Calculated properties

[rev-vdW-DF2] splitting of surface-bound CNH2 into surface-bound CNH and one hydrogen adatom on the molybdenum/silicon-terminated (110) face of tetragonal MoSi2: length of the breaking N-H bond in the transition state = 1.57 Å, imaginary frequency of the transition state (magnitude, rigid slab) = 1052 1/cm, net atomic Bader charges summed over the adsorbate in the transition state = -1.63 e, ΔE_ZPE‡ for the forward reaction = -0.21 eV